[PBEsol] Y2PdTe (R-3m): bulk elastic modulus = 69 GPa
[PBEsol] CaZrSiGeO7 (P1): bulk elastic modulus = 136 GPa
[PBEsol] Fr₂AsOF₅ (I4mm, tetragonal): bulk elastic modulus = 17 GPa
[PBEsol] Mo₂ZrHf (Fm3̄m, cubic): bulk elastic modulus = 167 GPa
[r2SCAN] Al₂InP₂Sb (Imm2, orthorhombic): bulk elastic modulus = 70 GPa
[PBEsol] PtCo2Cu3 (P-6m2): bulk elastic modulus = 204 GPa
[PBEsol] In₂C₃N₆ (C2/m, monoclinic): bulk elastic modulus = 97 GPa
[PBEsol] ScFrTe₂ (P6₃/mmc, hexagonal): bulk elastic modulus = 32 GPa
[PBEsol] CaLaYZn (I4/mmm): bulk elastic modulus = 33 GPa
[PET-OMat-S (machine-learned potential)] Ta5In3 (Cmmm): bulk elastic modulus = 148 GPa
[SevenNet-l3i5+D3(BJ) (machine-learned potential)] Bi4Se4IBr2Cl (Cm): bulk elastic modulus = 20 GPa
[MACE-MPA-0 (machine-learned potential)] MgLaSn2 (P4/mmm): bulk elastic modulus = 47 GPa
[PBEsol] PdTaGeSi (Pmn2₁, orthorhombic): bulk elastic modulus = 163 GPa
[PET-OMat-S (machine-learned potential)] Ti2RuCu (Fm-3m): bulk elastic modulus = 164 GPa
[PBEsol] Al₂Co₂Ge (P3̄m1, trigonal): bulk elastic modulus = 163 GPa
[PBEsol] SnCdCu₂STe₃ (Cm, monoclinic): bulk elastic modulus = 56 GPa
[r2SCAN] K2Au2ICl3 (Cm): bulk elastic modulus = 8 GPa
[HSE06] Al₂InNP₂ (Cm, monoclinic): bulk elastic modulus = 104 GPa
[PET-OMat-S (machine-learned potential)] Bi₂GaIn (I4̄2d, tetragonal): bulk elastic modulus = 32 GPa
[PET-MAD-S 1.6 (machine-learned potential)] Lu₂GeMoO₈ (I4̄, tetragonal): bulk elastic modulus = 154 GPa
[PET-MAD-S 1.6 (machine-learned potential)] Al₃Cu₂Ti (Pm, monoclinic): bulk elastic modulus = 108 GPa
[MACE-MPA-0 (machine-learned potential)] Re₄S₄TeSe₃ (R3m, rhombohedral): bulk elastic modulus = 98 GPa
[SevenNet-0 (machine-learned potential)] PdPtRhNb (I4̄m2, tetragonal): bulk elastic modulus = 226 GPa
[PBEsol] Ca3MgSe4 (Pm-3m): bulk elastic modulus = 54 GPa